DFT results

crystal, symmetry, theory, reflectivity for light of wavelength 450 nm [%], reflectivity for light of wavelength 550 nm [%], reflectivity for light of wavelength 633 nm [%], reflectivity for light of wavelength 650 nm [%]
CaNi2Si, Cmcm, r2SCAN, 49, 54, 55, 55
Pd5Bi2Se2, C2/m, r2SCAN, 54, 57, 58, 58
cubic MgRhZn₄, "F4̄3m, No. 216", r2SCAN, 53, 54, 41, 40
cubic TaFeIrZn, "F4̄3m, No. 216", r2SCAN, 45, 46, 46, 46
NaCl-type TbAs, -, r2SCAN, 35, 35, 36, 37
hexagonal TiCrC, "P6̄2m, No. 189", r2SCAN, 52, 56, 56, 57
PrZn3, Pnma, r2SCAN, 55, 54, 56, 56
TiNb2B4, Immm, r2SCAN, 48, 50, 54, 54